First-principles data

Task: estimate the r²SCAN + SOC result for Cd(SH)Br (P63mc).
Answer: VB spin splitting 13 meV, magnitude of the conduction-band spin splitting 0.00 meV and spin-splitting coefficient αCB 0.12 eV Å

Task: estimate the r²SCAN+rVV10 result for monoclinic VZrS4 (C2/m).
Answer: density of states at the Fermi energy 0.29 per eV per atom